First-principles data

* CrO2F2 (P21/c, No. 14), substitutional vanadium on the Cr site, 1 of 8 replaced: HSE06 net spin magnetic moment per cell 1 Bohr magnetons, maximum site-projected spin moment 0.653 Bohr magnetons